Calculated properties

Compound; Symmetry; Case; Functional; Result
Cl3 Zr1; P6₃/mcm, no. 193; wavelength: 633, thickness: 10; DFT (PBE); "b* 23; C*ab 37; solar absorption efficiency of a flat surface 73 %; VLT of a 10 nm film 98 %; width of the spectral range with hyperbolic behavior 1.81 eV"
Au1 Cs3 Hg1; R3c, no. 161; wavelength: 633, thickness: 200; r2SCAN meta-GGA; "b* 21; C*ab 29; solar absorption efficiency of a flat surface 66 %; visible light transmittance of a film 200 nm thick 4 %; width of the spectral range with hyperbolic behavior 0.01 eV; reflectance difference between polarizations at 633 nm 4 points"
SrMg4Ga3; P4/mmm; wavelength: 800, thickness: 10; DFT (PBEsol); "b* 4; C*ab 4; solar absorption efficiency of a flat surface 39 %; visible light transmittance of a film 10 nm thick 18 %; width of the spectral range with hyperbolic behavior 0.00 eV; reflectance difference between polarizations at 800 nm 5 points"
CaMgC6P; P3m1; wavelength: 633, thickness: 10; r2SCAN meta-GGA; "b* -10; C*ab 10; solar absorption efficiency of a flat surface 58 %; VLT of a 10 nm film 83 %; width of the spectral range with hyperbolic behavior 1.46 eV"